{"formula": "ordered Hf0.5Zr0.5O2", "sg": "Pc", "case": "aluminum-silicon pair (Al_Hf–Si_Hf), polar orthorhombic phase, Hf and Zr in alternate (001) planes, charge 0, spin 1/2, about C1 symmetry, nucleus: O with 2 Hf at 2.04 to 2.13 Å and 1 Zr at 2.15 Å, 4.85 Å from the atom with the most spin", "xc": "PBEsol on HSE06 geometries", "remark": "a lower, rearranged state exists", "Fermi contact hyperfine coupling a_iso of ¹⁷O [MHz]": -3.50, "¹⁷O dipolar hyperfine coupling T (A∥ = a_iso + 2T) [MHz]": -5.38, "oxygen-17 quadrupole coupling constant (QCC) [MHz]": 0.89, "Voronoi spin population of the atom [electrons]": 0.034}
{"formula": "bilayer of GaSe-type GaInSe2 (Se-In-Ga-Se from the bottom) on GaSe-type GaInSe2 (Se-Ga-In-Se from the bottom) sliding from AbbA BccB to AbbA CaaC stacking", "case": "sites lettered from the bottom, anions in capitals", "xc": "DFT (LDA)", "remark": "not checked against measurements; the LDA lacks long-range dispersion", "interlayer binding energy [meV Å⁻²]": 9.72}
{"formula": "a-In–Ga–Zn–O with cation ratio In:Ga:Zn = 3:1:1", "case": "O atom (bonded to 3 Ga; 3.03 Å from the defect) at an O vacancy holding one H (charge -1; as H on metal; the missing O was bonded to 2 In and 2 Zn; nearest metals Zn at 1.7 Å, Zn at 1.9 Å, In at 2.4 Å, Zn at 2.5 Å and Ga at 3.2 Å)", "xc": "HSE06 on r2SCAN geometries", "remark": "such values missed their lab check; a learned potential made the glass; it may ionize in a larger cell; metals trap two of the electrons, and in HSE06 such forms are almost never as stable as charge +1; includes a lasting rearrangement of the glass", "nuclear quadrupole coupling constant C_Q of ¹⁷O [MHz]": 6.23}
{"formula": "α-alumina", "sg": "R-3c", "case": "chlorine-germanium pair (Cl_O–Ge_Al), charge -2", "xc": "DFT (r2SCAN)", "atoms-in-molecules (AIM) charge of one aluminum atom 3.2 Å from the defect's center [e]": 2.50, "atoms-in-molecules (AIM) charge of one aluminum atom 3.6 Å from the defect's center [e]": 2.41, "average Bader charge of 2 O atoms 3.6 Å from the defect center [e]": -1.67, "atoms-in-molecules (AIM) charge of one oxygen atom 3.8 Å from the defect's center [e]": -1.68, "atoms-in-molecules (AIM) charge of one oxygen atom 4.1 Å from the defect's center [e]": -1.69, "atoms-in-molecules (AIM) charge of one oxygen atom 5.0 Å from the defect's center [e]": -1.67}
{"formula": "fluorinated β-Ga2O3(010) with 11.6×10¹⁴ F/cm²", "case": "ligand transfer F* + TiCl4 → Cl* + TiFCl3, which hands Cl to a top Ga atom (originally bonded to 3 F and 2 O; already with 2 Cl in place of as many F), 1.37 nm² cell", "xc": "RPBE//r2SCAN+rVV10", "remark": "not checked against measurements; the surface is metastable, as it has a lower form", "energy of the most strongly bound state found relative to the separated reactants [eV]": -0.20}
{"formula": "substitutional fluorine impurity (F_O) in amorphous In-Ga-Zn-O of composition In:Ga:Zn = 10:1:1", "case": "at an O site originally bonded to Ga at 1.86 Å, Ga at 1.87 Å, Zn at 1.97 Å", "xc": "HSE06 (relaxed in HSE06)", "remark": "a learned potential made the glass; not checked against measurements; one site in one model; includes a lasting rearrangement of the glass", "Fermi level, counted upwards from the conduction band minimum, at which the ion takes two electrons and parts into a neutral O vacancy and a distant ion (charge +1) [eV]": 1.31}
{"formula": "a-In–Ga–Zn–O with cation ratio In:Ga:Zn = 2:1:1", "case": "O atom (neighbours Ga at 1.82 Å (which has 4 O), In at 2.13 Å (6 O), In at 2.31 Å (5 O); 2.36 Å from the defect) at an O vacancy (charge 0; the missing O was bonded to 2 Ga and 1 Zn; nearest metals Ga at 1.4 Å, Ga at 1.5 Å, Zn at 2.1 Å, Ga at 2.8 Å and Ga at 3.7 Å)", "xc": "r2SCAN with half a core hole", "remark": "such values missed their lab check; a learned potential made the glass", "O K-edge absorption onset shift relative to the same atom without the defect [eV]": -0.11, "O K-edge XANES centroid shift (same atom, with defect minus without) [eV]": -0.26}
{"formula": "zinc-blende GaAs", "sg": "F-43m", "case": "Mn on Ga's site, charge -1, spin 5/2, about Td symmetry", "xc": "DD-PBE0 on HSE06 geometries", "spin population summed over all As atoms [electrons]": 0.24, "spin population summed over all Ga atoms [electrons]": 0.22, "spin population summed over all Mn atoms [electrons]": 4.54}
{"formula": "amorphous ternary oxide containing indium and gallium in a mole ratio of 1 to 5", "case": "O atom (bonded to 1 In and 2 Ga at 1.81 to 2.13 Å), defect-free, quenched sample 8", "xc": "LAK on r2SCAN geometries", "remark": "such values missed their lab check; a learned potential made the glass", "nuclear quadrupole coupling constant C_Q of ¹⁷O [MHz]": 6.88}
{"formula": "copper", "sg": "Fm-3m", "case": "vacancy-mediated beryllium diffusion, on Cu's site, paired with a vacancy of Cu", "xc": "DFT (r2SCAN)", "QB(Be, TS) from Bader charge analysis [e]": 1.36, "magnetic moment of Be at the transition state [Bohr magnetons]": 0, "V_rel (saddle point) [Å3]": -5.6, "closest Be-Cu contact in the saddle-point configuration [Å]": 2.23}
{"formula": "wurtzite BeO", "sg": "P63mc", "case": "As on O's site, neutral, 1 unpaired electron", "xc": "HSE06 (partly with r2SCAN force constants) + T-matrix", "remark": "not checked against measurements; leaves out scattering by the defect's spin or reorientation; from a small supercell, whose images affect the defect strongly", "lowest phonon resonance frequency (sharp or broad resonance) in the scattering phase shifts [THz]": 4.3}
{"formula": "cubic yttrium oxide", "case": "strontium atom occupying an yttrium lattice site (Sr_Y), on the 8a site with 6 O neighbours at a mean 2.28 Å", "xc": "DD-RSH-CAM", "remark": "the host's gap may be too wide; this method missed its lab check", "(+1/-1) CTL above the VBM [eV]": 1.93, "(+1/-1) CTL below the CBM [eV]": 5.15}
{"formula": "amorphous phase of InGaZnO4 (3 K/ps quench)", "case": "O atom (of a hydroxyl; neighbours Ga at 1.95 Å (which has 5 O), In at 2.12 Å (6 O); H at 0.982 Å; 0.98 Å from the defect) at interstitial H (charge +1; as a hydroxyl; nearest metals Ga at 2.3 Å, Ga at 2.6 Å, In at 2.8 Å, Zn at 2.9 Å and In at 3.0 Å)", "xc": "LAK with a full core hole on r2SCAN geometries", "remark": "such values missed their lab check; a learned potential made the glass; includes a lasting rearrangement of the glass", "O K-edge absorption onset shift relative to the same atom without the defect [eV]": 1.89, "O K-edge XANES centroid shift (same atom, with defect minus without) [eV]": 1.35}
{"formula": "IrAl3", "sg": "P63/mmc", "case": "Na3As-type structure, in shear on (0001) along [-12-10], other stresses relaxed", "xc": "DFT (r2SCAN)", "change in volume when sheared to 1.4% strain [%]": 0.0, "change in volume when sheared to 3.5% strain [%]": 0.1, "change in volume when sheared to 7% strain [%]": 0.2, "change in volume when sheared to 10.5% strain [%]": 0.5, "change in volume when sheared to 14% strain [%]": 0.8, "change in volume when sheared to 17.5% strain [%]": 1.3}
{"formula": "aqueous conversion of [WO3(C3H4O3)]²⁻ (distorted trigonal bipyramidal, singlet, ligand bound by 1 alcohol O and 1 carboxyl O) to [WO3(C3H4O3)(H2O)]²⁻ (octahedral, singlet, ligand bound by 1 alcohol O and 1 carboxyl O)", "case": "balanced by liquid water; ligand, in any protonation state: L-lactate", "xc": "PBE0-D3(BJ)/SMD//B3LYP-D4 with no outer waters", "remark": "not checked against measurements", "ΔG⦵ at 25 °C [kJ mol⁻¹]": 26.0}
{"formula": "F interstitial in an amorphous Ga-Zn mixed oxide (Ga:Zn = 2:1 by moles of metal)", "case": "mean over sites, Fermi level at the conduction band minimum, against ½F2", "xc": "HISS", "remark": "a learned potential made the glass; not checked against measurements", "defect formation energy E^f[X^q] for q = -1 [eV]": -4.18}
{"formula": "I-adsorbed Si(111) (θ = 7.8 I/nm², clean starting surface: 2×2 with adatoms and rest atoms)", "case": "reaction 1/2 I2(g) → I(surface), 1.53 nm² cell", "xc": "rev-vdW-DF2//r2SCAN+rVV10", "remark": "r2SCAN+rVV10 missed its lab check on metals; a rebuilt layer, which a real surface needn't reach", "mean ΔE_rxn from zero up to this coverage [eV]": -1.56, "mean ΔE_rxn from 5.2 nm⁻² up to this coverage [eV]": -1.04}
{"formula": "AlH(CH3)2 adsorbed on Al-terminated γ-TiAl(110) precovered with 10.2 CH3 per nm²", "case": "1.37 nm² cell", "xc": "RPBE//rev-vdW-DF2", "remark": "the same calculation in rev-vdW-DF2 missed its lab check on clean surfaces; the surface itself rearranges; an adsorbed state may be short-lived; it may split as it lands; the layer has a lower arrangement that the search missed; may include a further rebuilding of the surface", "E_ads (negative if bound) [eV]": 0.13}
{"formula": "P at the coherent interface of Cu(111) with two sheets of h-BN", "case": "one solute atom per 0.66 nm², matched at 1:1 surface cells, rotated by 0°, BN strained by 0.7% and 0.7%", "xc": "r2SCAN+rVV10", "remark": "not checked against measurements; an idealized interface, with no sites tried inside the BN", "surface segregation energy E_seg^surf relative to substitution in bulk Cu, solute on the Cu fracture surface (negative if bound) [eV]": -1.04}
{"formula": "scission of the Si-N bond of SiF3-NHSiH3 (a Si3N4 model cluster) by OH⁻ in aqueous solution", "case": "2 further explicit waters, etchant at 1 mol/L, associative path", "xc": "DLPNO-CCSD(T)/CBS//B3LYP-D4 plus ωB97M-V/SMD solvation", "remark": "this method missed its lab check; ωB97M-V's Si-N barriers are far below those from measured etch rates", "Gibbs free energy barrier at 25 °C (largest rise from the reactants or any preceding minimum) [kJ mol⁻¹]": 64.4, "decadic logarithm of the Eyring–Polanyi rate per bond in s⁻¹ at 25 °C with etchant at 1 mol dm⁻³": 1.5}
{"formula": "reaction RhCl(CO)2* + Al* → Rh(CO)2* + AlCl* on Al/Rh-terminated RhAl(110) precovered with 15.8 Al per nm²", "case": "1.01 nm² cell", "xc": "harmonic transition-state theory on RPBE//rev-vdW-DF2", "remark": "the surface itself rearranges; a bond is so stretched that an adsorbate may be little more than its pieces; an adsorbed state may be short-lived; it may split as it lands; no saddle, as the path falls straight to the products; may be too fast, as any rise to the separated fragments isn't counted", "log10 k_fwd (s⁻¹ per site, unit coverages) at 200 °C": 13.0, "log10 k_fwd (s⁻¹ per site, unit coverages) at 300 °C": 13.1, "log10 k_fwd (s⁻¹ per site, unit coverages) at 400 °C": 13.1}
{"formula": "amorphous In-Zn oxide (In:Zn = 1:2)", "case": "O atom (neighbours Zn at 1.95 Å (which has 4 O), Zn at 1.99 Å (4 O), Zn at 2.06 Å (4 O), In at 2.22 Å (4 O); 2.88 Å from the defect) at an O vacancy with one H 3.9 Å away (charge 0; as H on metal; the missing O was bonded to 1 In and 3 Zn; the metals nearest to the vacant site are In at 1.9 Å, Zn at 1.9 Å, In at 2.4 Å, In at 2.6 Å and Zn at 3.2 Å)", "xc": "LAK on r2SCAN geometries", "remark": "a learned potential made the glass; it may ionize in a larger cell; this form is never the stable one in HSE06", "local s spin magnetization inside the PAW sphere [electrons]": 0.005, "p-electron spin moment of the atom within its PAW sphere [electrons]": 0.051}
{"formula": "uncovered Au(111) surface", "case": "reaction SiH4 → SiH3* + H* (dissociative adsorption), 1.16 nm² cell", "xc": "RPBE//r2SCAN+rVV10", "remark": "not checked against measurements", "energy of adsorption before reaction, with negative values for bound states [eV]": 0.24, "product energy referenced to the separated reactants [eV]": 0.52, "reaction energy at the most stable site found, from separated reactants to product [eV]": 0.38}
{"formula": "Ti", "sg": "P63/mmc", "case": "Fe migration by the interstitial mechanism", "xc": "optB86b-vdW on r2SCAN geometries", "remark": "not checked against measurements", "dissolution energy of Fe at the rate-limiting saddle point (reference: bulk iron) [eV]": 1.10}
{"formula": "homogeneous gas-phase protolytic reaction between TaBr5 and H2O2 producing Ta(OOH)Br4 and HBr", "xc": "ωB97M-V//ωB97X-D3(BJ)", "remark": "this method missed its lab check on activation energies", "enthalpy of activation at 298 K (singlet pathway, from separated reactants) [kJ mol⁻¹]": 11.1}
{"formula": "Ta(NH)I4* dissociation to Ta(NH)I3* + I* over ε-TaN(10-11) with N termination", "xc": "harmonic transition-state theory on optB88-vdW//rev-vdW-DF2", "remark": "the same calculation in rev-vdW-DF2 missed its lab check on barriers; a pose with a barely broken bond is lower", "log₁₀(k_−1/s⁻¹), reverse step, per site with θ = 1 for each reacting adsorbate, T = 300 °C": 8.3}
{"formula": "purple plague", "sg": "Fm-3m", "case": "migration of the boron interstitial, at rest B takes a site of Au and pushes that atom out, under 1 bar each of B2H6 and H2, as if the solution stayed dilute and no compound formed", "xc": "PBEsol + harmonic transition-state theory on rescaled r2SCAN geometries and vibrations", "remark": "not checked against measurements; the lowest interstitial has a host atom off its site, which may take a high barrier to reach; the barrier differs much at the rougher settings that chose the path", "log10 permeability in atoms/(m·s) at 100 °C": -13.2, "log10 permeability in atoms/(m·s) at 400 °C": 5.3, "log10 permeability in atoms/(m·s) at 800 °C": 14.0}
{"formula": "a-In–Ga–Zn–O with cation ratio In:Ga:Zn = 2:3:1", "case": "O atom (neighbours Ga at 1.94 Å (which has 5 O), Ga at 1.95 Å (5 O), Ga at 2.15 Å (5 O), In at 2.18 Å (5 O); 2.49 Å from the defect) at an O vacancy (charge 0; the missing O was bonded to 1 In and 2 Ga; nearest metals Ga at 1.5 Å, Ga at 1.5 Å, In at 2.3 Å, Ga at 2.7 Å and Ga at 3.5 Å), 1 eV broadening, energy scale calibrated to ZnO's measured peak", "xc": "r2SCAN with half a core hole", "remark": "such values missed their lab check; a learned potential made the glass", "photon energy at which the O K-edge absorption cross section first reaches 0.25 Mb [eV]": 532.09, "intensity-weighted mean energy of the O K-edge absorption (528–548 eV) [eV]": 539.16, "O K-edge XAS peak position (1st of 2 peaks) [eV]": 535.3, "absorption peak position E_peak at the O K edge (peak 2 of 2) [eV]": 540.9}
{"formula": "gas-phase silylation TS for IrCl3 + SiHCl3 → Ir(SiCl3)Cl2 + HCl", "case": "triplet path", "xc": "ωB97X-D3(BJ)", "r_H–Cl (forming bond) [Å]": 1.70, "Mayer's bond order for the nascent hydrogen-chlorine bond": 0.35}
{"formula": "hydroxylated (101) face of α-cristobalite SiO2 with 4.9 OH nm⁻² present as single silanols", "case": "band of the O-H stretch of hydrogen-bonded OH bonded to Si (the higher in wavenumber of 2 such; one mode per cell) at the reacting site before the step O-Ru(C5H5)(CO)2* + H2O → O-Ru(OH)(CO)2* + CpH (earlier: RuCpEt(CO)2 binds at O-H and loses Et as C2H6), 1.6 nm² cell", "xc": "r2SCAN+rVV10", "remark": "not checked against measurements", "integrated IR absorption intensity per cell, polarised along the surface normal [km/mol]": 5.8}
{"formula": "added helium atom in amorphous Ti37Al27C36", "case": "in one cell, at the highest saddle of the easiest endless path, with nearby atoms Ti 1.80, Al 2.16, Al 2.36 Å away", "xc": "DFT (r2SCAN)", "remark": "a learned potential made the glass; no mode is imaginary here, as the unstable one also moves the host", "lowest of the three normal-mode frequencies of helium in a rigid host [cm⁻¹]": 303, "median of the three helium vibration frequencies in the frozen-host approximation [cm⁻¹]": 443, "highest of the three normal-mode frequencies of helium in a rigid host [cm⁻¹]": 772}
{"formula": "amorphous In-Ga-Zn oxide (In:Ga:Zn = 1:3:6)", "case": "Zn atom (bonded to 4 O; to 5 O without the defect; 2.43 Å from the defect) at an O vacancy (charge 0; the missing O was bonded to 3 In and 1 Zn; nearest metals In at 2.0 Å, Zn at 2.4 Å, In at 2.5 Å, In at 2.5 Å and In at 3.0 Å)", "xc": "HSE06 on r2SCAN geometries", "remark": "such values missed their lab check; a learned potential made the glass; it may ionize in a larger cell", "zinc-67 quadrupolar coupling C_Q [MHz]": 22.1}